[PBEsol] Zr2SnSe3Te3 in P3m1 (remark: doubtful): density of states within about 0.2 eV of the Fermi level = 0.302 states/eV per atom
[MVS] Li3Ga in Fm-3m, no. 225, -2.4% isotropic strain within the (110) plane: density of states within about 0.2 eV of the Fermi level = 0.358 states/eV per atom, mean Fermi velocity = 8.864 10⁵ m/s
[MS-B86bl] Ta2Pd in P4/nmm, no. 129, at 2 GPa: density of states within about 0.2 eV of the Fermi level = 0.790 states/eV per atom
[HSE06] W5Ti3 in Pm: density of states within about 0.2 eV of the Fermi level = 0.676 states/eV per atom
[r2SCAN+SOC] Mg3AuAg2 in P4/mmm, no. 123: density of states within about 0.2 eV of the Fermi level = 0.276 states/eV per atom
[HSE06] HfTaInAl in P4mm, no. 99: density of states within about 0.2 eV of the Fermi level = 0.379 states/eV per atom, shear modulus (Hill average) = 71.28 GPa, Young's modulus (Hill average) = 181.1 GPa, elastic constant C11 = 270.4 GPa, elastic constant C12 = 56.66 GPa, elastic constant C13 = 80.35 GPa
[OFR2] NiAu2CuSn2 in Immm, no. 71, uniaxial ε_[001] = +2.25%, ε_⊥ = 0: density of states within about 0.2 eV of the Fermi level = 0.447 states/eV per atom
[TM] InBSb2 in P-4m2, no. 115, -1% axial strain in the [100] direction: density of states within about 0.2 eV of the Fermi level = 0.142 states/eV per atom, energy relative to the unstrained cell = 0.415 meV/atom, uniaxial stress, positive in tension = -0.449 GPa
[LDA] YAgAs in P6_3/mmc, no. 194, using the YPdAs cell parameters: density of states within about 0.2 eV of the Fermi level = 0.556 states/eV per atom
[PBEsol] Pd3Zn in Pm-3m, no. 221, -1.5% isotropic strain within the (001) plane: density of states within about 0.2 eV of the Fermi level = 1.008 states/eV per atom, mean Fermi velocity = 3.629 10⁵ m/s, energy relative to the unstrained cell = 2.789 meV/atom, mean in-plane stress, positive in tension = -2.087 GPa
[HSEsol] ScHfTi2O4 in P2/m: density of states within about 0.2 eV of the Fermi level = 0.405 states/eV per atom
[PBEsol] Ti3Pt2CoAl3 in P-62m, no. 189: density of states within about 0.2 eV of the Fermi level = 0.611 states/eV per atom
[TPSS] FeRhAl2 in P4/mmm: density of states within about 0.2 eV of the Fermi level = 0.655 states/eV per atom, mean Fermi velocity = 3.295 10⁵ m/s, spin polarisation near the Fermi level = -53.12 %, largest spin moment on one atom = 0.351 μB
[r2SCAN+D4] CaGa3Al in I4mm, no. 107, at 2 GPa: density of states within about 0.2 eV of the Fermi level = 0.169 states/eV per atom
[PBEsol] Sr2NiCuSb2 in P-6m2, no. 187, +2.4% biaxial (0001) strain at constant perpendicular cell length: density of states within about 0.2 eV of the Fermi level = 0.672 states/eV per atom, energy relative to the unstrained cell = 15.37 meV/atom, mean in-plane stress, positive in tension = 3.832 GPa
[r2SCAN+rVV10] W3S2Se4 in P3m1, no. 156 (remark: doubtful): density of states within about 0.2 eV of the Fermi level = 0.350 states/eV per atom
[PBEsol] Zr3Pt2RuZn3 in P-62m, no. 189: density of states within about 0.2 eV of the Fermi level = 0.737 states/eV per atom, shear modulus (Hill average) = 49.57 GPa, Young's modulus (Hill average) = 134.8 GPa, elastic constant C11 = 249.6 GPa, elastic constant C12 = 143.4 GPa, elastic constant C13 = 137.4 GPa
[WC] VWIr2 in Cmmm, no. 65: density of states within about 0.2 eV of the Fermi level = 0.797 states/eV per atom, mean Fermi velocity = 4.774 10⁵ m/s
[PBEsol] MgCuAl in P-62m, no. 189: density of states within about 0.2 eV of the Fermi level = 0.366 states/eV per atom
[r2SCAN] GaBNP in P3m1: density of states within about 0.2 eV of the Fermi level = 0.110 states/eV per atom
[optB88-vdW] Cu2IrAg in Pmmm, no. 47: density of states within about 0.2 eV of the Fermi level = 0.936 states/eV per atom, mean Fermi velocity = 3.360 10⁵ m/s
[mBEEF] Zr2RuSi2 in P4/mbm: density of states within about 0.2 eV of the Fermi level = 0.329 states/eV per atom
[HISS] RbLiCdF6 in P312, no. 149 (remark: doubtful: a missing or small moment may come from starting with too little spin, or none): density of states within about 0.2 eV of the Fermi level = 0.940 states/eV per atom
[vdW-DF-cx] Rh2Ir in Immm, no. 71: density of states within about 0.2 eV of the Fermi level = 1.105 states/eV per atom, mean Fermi velocity = 4.950 10⁵ m/s
[PBEsol] BaAgAl2Si in Imm2: density of states within about 0.2 eV of the Fermi level = 0.256 states/eV per atom, shear modulus (Hill average) = 44.48 GPa, Young's modulus (Hill average) = 109.2 GPa, Poisson's ratio (Hill average) = 0.228, longitudinal speed of sound in a polycrystal = 5.003 km/s, transverse speed of sound in a polycrystal = 2.970 km/s
[r2SCAN] Lu2AsBi in R-3m, no. 166: density of states within about 0.2 eV of the Fermi level = 0.139 states/eV per atom
[HSE06] platinum, uniaxial ε_[001] = +3%, ε_⊥ = 0: density of states within about 0.2 eV of the Fermi level = 1.441 states/eV per atom, mean Fermi velocity = 4.884 10⁵ m/s, energy relative to the unstrained cell = 12.04 meV/atom, uniaxial stress, positive in tension = 8.373 GPa
[rev-vdW-DF2] Ga2PN in P4/mmm: density of states within about 0.2 eV of the Fermi level = 0.447 states/eV per atom, mean Fermi velocity = 5.295 10⁵ m/s
[HSE06] In3P2 in R-3m, no. 166: density of states within about 0.2 eV of the Fermi level = 0.189 states/eV per atom
[LDA] MoNi2Al in P4/mmm, on the lattice of MoRu2Al: density of states within about 0.2 eV of the Fermi level = 1.053 states/eV per atom, mean Fermi velocity = 3.242 10⁵ m/s
[r2SCAN+D3(BJ)] Ti3S2Se4 in P-3m1, no. 164: density of states within about 0.2 eV of the Fermi level = 0.201 states/eV per atom
[SOGGA] TiVMo2O6 in R3, no. 146 (remark: doubtful: the run may have ended in a false, metastable or unconverged electronic or spin state): density of states within about 0.2 eV of the Fermi level = 0.813 states/eV per atom, largest spin moment on one atom = 0.790 μB